Simulation summary

| Formula | Method | Remark | Result |
|---|---|---|---|
| amorphous La50Ti50 | r2SCAN | a learned potential made the glass; the alloy has partly unmixed; this method failed its lab check | total thermal conductivity at 600 K 10.0 W/m-K |
| amorphous Ca60Al30Ga10 | r2SCAN | a learned potential made the glass; this method failed its lab check | total thermal conductivity at 600 K 6.37 W/m-K |
| amorphous Ni54Zr19Si27 | r2SCAN | a learned potential made the glass; this method failed its lab check | total thermal conductivity at 600 K 8.10 W/m-K |
| amorphous Ti39Zr32W29 | r2SCAN | a learned potential made the glass; some cells are partly ordered; this method failed its lab check | total thermal conductivity at 600 K 10.6 W/m-K |
| amorphous W67N33 | r2SCAN | a learned potential made the glass; this method failed its lab check | total thermal conductivity at 600 K 7.70 W/m-K |
| amorphous Cu46Zr46Al8 | r2SCAN | a learned potential made the glass; this method failed its lab check | total thermal conductivity at 600 K 9.30 W/m-K |
| amorphous Ca70Mg20La10 | r2SCAN | a learned potential made the glass; this method failed its lab check | total thermal conductivity at 100 K 2.51 W/m-K; total thermal conductivity at 150 K 3.65 W/m-K; total thermal conductivity at 200 K 4.78 W/m-K; total thermal conductivity at 250 K 5.90 W/m-K; total thermal conductivity at 400 K 9.23 W/m-K; total thermal conductivity at 500 K 11.4 W/m-K |
| amorphous Ta40W40Si10C10 | r2SCAN | a learned potential made the glass; this method failed its lab check | total thermal conductivity at 600 K 9.14 W/m-K |
| amorphous Ca70Zr30 | r2SCAN | a learned potential made the glass; the alloy has partly unmixed; this method failed its lab check | total thermal conductivity at 100 K 2.44 W/m-K; total thermal conductivity at 150 K 3.51 W/m-K; total thermal conductivity at 200 K 4.55 W/m-K; total thermal conductivity at 250 K 5.57 W/m-K; total thermal conductivity at 400 K 8.56 W/m-K; total thermal conductivity at 500 K 10.5 W/m-K |
| amorphous Zr50Ta10N40 | r2SCAN | a learned potential made the glass; some cells are partly ordered; this method failed its lab check | total thermal conductivity at 100 K 1.23 W/m-K; total thermal conductivity at 150 K 1.73 W/m-K; total thermal conductivity at 200 K 2.20 W/m-K; total thermal conductivity at 250 K 2.65 W/m-K; total thermal conductivity at 400 K 4.01 W/m-K; total thermal conductivity at 500 K 4.93 W/m-K |
| amorphous Ca68Zr20B7P5 | r2SCAN | a learned potential made the glass; the alloy has partly unmixed; this method failed its lab check | total thermal conductivity at 600 K 10.3 W/m-K |
| amorphous Zr71Ta19Cu10 | r2SCAN | a learned potential made the glass; some cells are partly ordered; this method failed its lab check | total thermal conductivity at 600 K 10.8 W/m-K |
| amorphous Ni65Zn35 | r2SCAN | a learned potential made the glass; some cells are partly ordered; this method failed its lab check | total thermal conductivity at 100 K 3.06 W/m-K; total thermal conductivity at 150 K 4.45 W/m-K; total thermal conductivity at 200 K 5.82 W/m-K; total thermal conductivity at 250 K 7.20 W/m-K; total thermal conductivity at 400 K 11.6 W/m-K; total thermal conductivity at 500 K 14.7 W/m-K |
| amorphous W50Si20N30 | r2SCAN | a learned potential made the glass; this method failed its lab check | total thermal conductivity at 100 K 1.18 W/m-K; total thermal conductivity at 150 K 1.65 W/m-K; total thermal conductivity at 200 K 2.09 W/m-K; total thermal conductivity at 250 K 2.54 W/m-K; total thermal conductivity at 400 K 3.89 W/m-K; total thermal conductivity at 500 K 4.80 W/m-K |
| amorphous Ni67W17Zr16 | r2SCAN | a learned potential made the glass; some cells are partly ordered; this method failed its lab check | total thermal conductivity at 600 K 10.2 W/m-K |
| amorphous Ni64Al20P16 | r2SCAN | a learned potential made the glass; this method failed its lab check | total thermal conductivity at 600 K 10.5 W/m-K |